DFT results

When an In atom (bonded to 6 O; 3.88 Å from the defect) at an O vacancy holding two H (charge 0; as two H on metals; the missing O was bonded to 2 Ga and 1 Zn; nearest metals Zn at 1.8 Å, Ga at 2.0 Å, Ga at 2.2 Å, In at 3.6 Å and Zn at 3.7 Å) in amorphous InGaZnO$_4$ cooled from the melt at 270 K/ps is calculated with HSE06 on r2SCAN geometries (remark: such values missed their lab check, which had only other elements; a learned potential made the glass; includes a lasting rearrangement of the glass), the ¹¹⁵In quadrupolar coupling constant C_Q is 154 MHz.